Calculated properties

## Lu$_2$NS (R3m)
r2SCAN+SOC results
theoretical band gap: 0.00 eV